When CH3CHC adsorbed on the Ru(10-11) surface is calculated with r²SCAN+rVV10//rev-vdW-DF2 (remark: the same calculation in rev-vdW-DF2 missed its lab check), the formation energy referenced to gas-phase CH4 and H2 is 1.79 eV. When cyclo-CH(O)CHCHCHCH adsorbed on Mo(110) is calculated with RPBE//rev-vdW-DF2 (remark: the same calculation in rev-vdW-DF2 missed its lab check), the formation energy w.r.t. H2O(g) + CH4(g) + H2(g) is 5.57 eV. When the N_O defect in amorphous InGaZnO4 (at an O site originally bonded to Ga at 1.88 Å, Zn at 2.06 Å, Ga at 2.15 Å, In at 2.18 Å, Fermi level at the conduction band minimum, against ½N2 and ½O2) is calculated with r2SCAN (remark: a learned potential made the glass; not checked against measurements, and a related check on crystals missed; one site in one model; may include the glass's own relaxation; includes a lasting rearrangement of the glass), the formation energy at charge +1 is 5.39 eV.